Computed values

PET-OMAD-S (machine-learned potential) gives LaScBiAlO₆ [R3] (uniaxial ε_[1-100] = -3.6%, ε⊥ = 0) an elastic strain energy of 13.66 meV per atom and a σ (uniaxial, tension positive) of -9.376 GPa.
PET-OMAD-S (machine-learned potential) predicts that HfO2 [Pca21] (+2% uniaxial strain along [100], other dimensions held) has an elastic strain energy of 4.920 meV per atom and a σ (uniaxial, tension positive) of 6.912 GPa.
PBE predicts that rhombohedral AgBiSe2 [R-3m] (remark: doubtful: it includes the strain energy of another functional's geometry) has a ΔE (vs. P4/mmm phase) of -89.52 meV per atom.
In experiments on GeO2 (rutile, P42/mnm), the band gap is 4.68 eV. HSEsol gives ideal β-cristobalite germanium dioxide a calculated energy band gap of 4.89 eV.
PBE predicts that W₃Ag [P2/m] has a length of lattice vector a of 2.701 Å, a unit-cell parameter b of 4.551 Å, a lattice parameter c of 5.449 Å, a density of 16.64 g/cc, an average nearest-neighbor distance of 2.701 Å and an angle between the a and c axes of the conventional cell of 100.7 °.
PBEsol gives Ru₂CoNiSi₈ [Cm] (uniaxially strained by +1% along [010]) an average DOS within approximately ±0.4 eV of the Fermi level of 0.305 states/eV per atom, an elastic strain energy of 0.614 meV per atom and a σ (uniaxial, tension positive) of 1.566 GPa.
r2SCAN predicts that InGa₂P₃ [I-4m2] (uniaxial ε_[100] = -3.6%, ε⊥ = 0) has a reciprocal of the direction-averaged inverse hole effective mass of 0.235 m_0, an elastic strain energy of 14.36 meV per atom and a σ (uniaxial, tension positive) of -5.986 GPa.
LDA predicts that TiNiSi₄ [R-3m] has an average DOS within approximately ±0.2 eV of the Fermi level of 0.347 states/eV per atom.